Calculated properties

## CsK2Au3As2 in R-3m
r2SCAN+rVV10 results
mean Bader basin volume (Cs): 36.9 Å³
mean Bader basin volume (K): 20.9 Å³
mean Bader basin volume (Au): 27.1 Å³
mean Bader basin volume (As): 32.2 Å³

## La3Pd12Sn in P4/mmm
r²SCAN results
mean Bader basin volume (La): 18.1 Å³
mean Bader basin volume (Pd): 18.1 Å³
mean Bader basin volume (Sn): 15.8 Å³

## Fr2HgPdCl6 in I4/mmm
r2SCAN+rVV10 results
mean Bader basin volume (Fr): 41.3 Å³
mean Bader basin volume (Hg): 21.1 Å³
mean Bader basin volume (Pd): 16.4 Å³
mean Bader basin volume (Cl): 29.2 Å³

## LiTi8O16 in P1
r2SCAN+U results
mean Bader basin volume (Li): 2.6 Å³
mean Bader basin volume (Ti): 7.0 Å³
mean Bader basin volume (O): 12.8 Å³

## TiVCr in Imma
r²SCAN results
mean Bader basin volume (Ti): 11.2 Å³
mean Bader basin volume (V): 14.3 Å³
mean Bader basin volume (Cr): 16.4 Å³

## CsAgHfSe3 in P2_1/m
r2SCAN+rVV10 results
mean Bader basin volume (Cs): 36.7 Å³
mean Bader basin volume (Ag): 19.5 Å³
mean Bader basin volume (Hf): 13.4 Å³
mean Bader basin volume (Se): 32.7 Å³

## K2TP in P2_1/c
r2SCAN+rVV10 results
mean Bader basin volume (K): 19.7 Å³
mean Bader basin volume (H): 6.3 Å³
mean Bader basin volume (C): 9.4 Å³
mean Bader basin volume (O): 17.6 Å³

## CaCu4Ga8 in I4/mmm
r²SCAN results
mean Bader basin volume (Ca): 13.3 Å³
mean Bader basin volume (Cu): 13.7 Å³
mean Bader basin volume (Ga): 16.4 Å³

## Rb2SrPuBr6 in P2_1/c
r2SCAN+U results
mean Bader basin volume (Rb): 30.4 Å³
mean Bader basin volume (Sr): 19.6 Å³
mean Bader basin volume (Pu): 25.4 Å³
mean Bader basin volume (Br): 45.5 Å³

## C12H8CdN2O4S in P-42_1m
r2SCAN+rVV10 results
mean Bader basin volume (N): 13.5 Å³
mean Bader basin volume (H): 6.0 Å³
mean Bader basin volume (Cd): 14.7 Å³
mean Bader basin volume (C): 11.4 Å³
mean Bader basin volume (O): 15.8 Å³
mean Bader basin volume (S): 3.5 Å³

## Ba6Bi2SbI3 in C2/m
r2SCAN+rVV10 results
mean Bader basin volume (Ba): 31.7 Å³
mean Bader basin volume (Bi): 62.3 Å³
mean Bader basin volume (Sb): 60.2 Å³
mean Bader basin volume (I): 58.1 Å³

## tetragonal thallium indium selenide
r2SCAN+rVV10 results
mean Bader basin volume (Tl): 27.8 Å³
mean Bader basin volume (In): 19.4 Å³
mean Bader basin volume (Se): 32.1 Å³